{"formula": "hexagonal Al3CoLa3Si2", "sg": "P-62m, No. 189", "xc": "r²SCAN+rVV10", "near-Fermi-level density of states (DOS, window half-width ≈ 0.2 eV) [states/eV per atom]": 0.367}
{"formula": "triclinic Sn7Pd4Sr3", "sg": "P-1, No. 2", "case": "neutral tin vacancy (12-fold site), 28-atom cell, from the pure elements", "xc": "SevenNet-l3i5 (machine-learned potential)", "formation enthalpy [eV]": 0.7}
{"formula": "hexagonal Hf4C2AsTe", "sg": "P-6m2, No. 187", "case": "(11-20) face, 8.6 Å film", "xc": "rev-vdW-DF2", "remark": "doubtful: it includes the strain energy of another functional's geometry", "E_surf [J/m²]": 2.1}
{"formula": "NiTiO3", "sg": "R3c", "case": "F substituting for O, 1 in 24", "xc": "r2SCAN", "remark": "not the ground state", "net magnetic moment of the simulation cell (spin only) [μB]": 15, "highest spin magnetic moment among all atomic sites [μB]": 1.647}
{"formula": "orthorhombic Cu2Ag3Au2", "sg": "Cmmm, No. 65", "case": "(100) face, 10.2 Å film", "xc": "HSE03", "near-Fermi-level density of states (DOS, window half-width ≈ 0.2 eV) [states/eV per atom]": 0.249}
{"formula": "rhombohedral AlCdSbSe", "sg": "R3m, No. 160", "xc": "PBEsol", "V/N [Å^3/atom]": 29}
{"formula": "InCu2Zr", "case": "(110) slab, about 9 Å thick, with Au for the outermost Cu", "xc": "HSE06", "remark": "doubtful: this k-mesh is coarse for a metal", "work function [eV]": 4.9}
{"formula": "BaSrW2O8", "sg": "I-4m2", "case": "neutral O vacancy (site 1 of 2), 36-atom cell, from the pure elements", "xc": "PBEsol", "formation enthalpy [eV]": 5.3}